Computed values

Task: estimate the GGA-PBEsol result for B2 ruthenium monosilicide (+3% biaxial strain parallel to (110)) (remark: without LO-TO splitting).
Answer: top zone-centre optical mode 275 cm⁻¹

Task: estimate the GGA-PBE result for ordered Mo<sub>0.5</sub>W<sub>0.5</sub>AlN<sub>2</sub> (space group P3m1) (uniaxially strained by -1.5% along [0001]).
Answer: DOS near E<sub>F</sub> (about ±0.4 eV) 0.593 states/eV per atom